| Crystal | System | Theory | Remark | Intensity-weighted harmonic frequency ΣI_iω_i/ΣI_i [cm-1] |
|---|---|---|---|---|
| SiO$_{2}$(101) (α-cristobalite, 4.9 single silanols/nm²) | band of the O-H stretch of weakly hydrogen-bonded OH bonded to Si (the lower in wavenumber of 2 such; 3 modes per cell) at the reacting site before the step O-SiMe3* + WF6 → O-WF5* + SiMe3F (earlier: SiMe3(NMe2) binds at O-H and loses NMe2 as HNMe2), A$_{cell}$ = 1.6 nm² | rev-vdW-DF2 | such values missed their lab check in r2SCAN+rVV10 | 3536 |